DFT results

Crystal, Space group, System, Theory, Result
Cr2AlC MAX phase, P63/mmc, -, OFR2, density of states within about 0.4 eV of the Fermi energy 0.838 states/eV per atom
(100) LaAuO3 surface, "P21/m, no. 11", t_film = 11.4 Å, r2SCAN+rVV10, CBM depth below vacuum 2.38 eV